Si(100)-(2×1), with one OH and one H on each dimer, and every OH on the same side of the row, C atom (in C5H8O2; bonded to 3 H and C; one of 2 alike) of reacted acetylacetone (enol) (inserted into a surface Si-Si bond), coverage 0.85 per nm² | HSE06 ΔSCF on r²SCAN+rVV10 geometries (remark: not checked against measurements; the surface is metastable, as it has a lower form; other products may be lower) | C 1s binding energy shift referenced to gas-phase 2,4-pentanedione (C bonded to 3 H and C), mean over 2 such atoms -2.05 eV